DFT results

At the PBEsol on HSE06 geometries level, a carbon–magnesium defect pair (C(Al)–Mg(Al)) in α-Al₂O₃ (charge +2, spin 1, about C1 symmetry, nucleus: O with 2 Al at 1.85 to 1.90 Å and 1 Mg at 1.97 Å, with the most spin) shows an isotropic ¹⁷O hyperfine coupling a of -13.1 MHz, an axial ¹⁷O hyperfine coupling b (A∥ = a + 2b) of -46.5 MHz, a quadrupole coupling eQVzz/h of ¹⁷O of -9.49 MHz and a net spin on the atom (in its Voronoi cell) of 0.636 electrons. At the PBE0-D3(BJ)//ωB97X-D3(BJ) level, the reactant complex of the gas-phase protolysis Ga(CH3)3 + CH3C(O)OH → Ga(CH3C(O)O)(CH3)2 + CH4 (singlet) (remark: not checked against measurements) shows an enthalpy at 298 K relative to the separated reactants of -55.1 kJ/mol.